First-principles data

r2SCAN+rVV10 predicts that NaAlI4 in Pnma has a distance to the next valence band of 0.00 eV. r2SCAN predicts that RbCdZrF₇ in #63 has a distance to the next valence band of 0.00 eV. r2SCAN predicts that K2Te2O7 in Imma has a distance to the next valence band of 0.10 eV. r2SCAN+rVV10 predicts that K₄MgBr₆ in #167 has a distance to the next valence band of 0.00 eV. r2SCAN predicts that Th₂N₂Se in #194 has a distance to the next valence band of 0.00 eV. r2SCAN+rVV10 predicts that Rb₂CdSnBr₆ in #148 has a distance to the next valence band of 1.28 eV. r2SCAN+rVV10 gives C₆H₆As₂Cl₄N₂ in #2 a distance to the next valence band of 0.09 eV. r2SCAN+rVV10 predicts that Na₃I₂Cl in #71 has a distance to the next valence band of 0.33 eV. r2SCAN+rVV10 gives C₁₁H₁₁Br₂N₂Sb in #11 a distance to the next valence band of 0.00 eV. r2SCAN gives BaMg(SeO₄)₂ in #148 a distance to the next valence band of 0.00 eV. r2SCAN predicts that Cs₃MgZn₂F₉ in #164 has a distance to the next valence band of 0.00 eV. r2SCAN predicts that K₂CN₂ in #12 has a distance to the next valence band of 0.07 eV.